Calculated properties

DFT-PBEsol predicts that W6Cu7 (R-3m, no. 166) (+3% [1-100] uniaxial strain) has a mean density of states in a window of roughly ±0.4 eV centred on EF of 0.693 states/eV per atom, a strain energy of 6.965 meV per atom and a uniaxial stress σ (positive in tension) of 6.357 GPa.
DFT (LDA) predicts that HfFe6Ge4Si2 (P6/mmm, no. 191) (remark: doubtful) has a mean density of states in a window of roughly ±0.4 eV centred on EF of 0.945 states/eV per atom and a maximum local spin moment of 1.239 μ_B.
MS2 gives LiGe2P3 (Cm) a mean density of states in a window of roughly ±0.4 eV centred on EF of 0.125 states/eV per atom.
TM predicts that Co5Ti6 (Immm, no. 71) has a mean density of states in a window of roughly ±0.4 eV centred on EF of 1.191 states/eV per atom.